interstitial H near the interface of Si3N4 on Si(001), 0.3 Å into the Si from interface 2, bonded to 1 N at charge +1, bonded to 1 Si at charge -1
functional: TASK
remark: one site in one model; a metastable level in HSE06; the H stays a proton, with its electrons on the stack's own atoms; the same calculation in HSE06 missed its lab check
transition level above valence band of Si (+1/0): 0.65 eV

interstitial H atom near the interface of a SiO2 layer on Si(001), 7.1 Å into the Si from interface 1, bonded to 2 Si at charge +1, bonded to 1 Si at charge -1
functional: HSE
remark: one site in one model; a metastable level; this method missed its lab check
transition level above valence band of Si (+1/0): 0.93 eV
transition level below conduction band of Si (+1/0): 0.20 eV
transition level above valence band of amorphous SiO2 (+1/0): 4.54 eV
transition level below conduction band of amorphous SiO2 (+1/0): 2.93 eV

regular Si-Si bond with added 2 H near the interface of Si4O5N2 on Si(001), 1.0 Å deep in Si, measured from interface 1
functional: TASK
remark: one site in one model; one charge is only metastable; the same calculation in HSE06 missed its lab check
transition level above valence band of Si (+2/0): -0.45 eV

an O vacancy with added H near the interface of HfO2 on Si(001), 0.3 Å into the amorphous HfO2 from interface 1, the upper (001) face of Si against HfO2
functional: HSE
remark: one site in one model; a metastable level; the passivant doesn't stay bonded at the defect; the defect moves or rebonds away from this site; its depth differs with its charge; this method missed its lab check
transition level above valence band of Si (+2/+1): 0.37 eV

a Si dangling bond (backed by three Si) near the interface of HfSiO4 on Si(001), 0.7 Å into the Si from interface 1, the upper (001) face of Si against HfSiO4
functional: r²SCAN
remark: one site in one model; one charge is only metastable; the same calculation in HSE06 failed its lab check
transition level above valence band of Si (+1/0): -0.16 eV

a Si dangling bond (backed by two Si and one O) near the interface of Hf0.5Zr0.5O2/SiO2 on Si(001), 0.5 Å into the Si from interface 4, the lower (001) face of Si against SiO2
functional: r²SCAN
remark: one site in one model; one charge is only metastable; the same calculation in HSE06 failed its lab check
transition level above valence band of Si (+1/0): -0.02 eV
transition level above valence band of Si (0/-1): 0.85 eV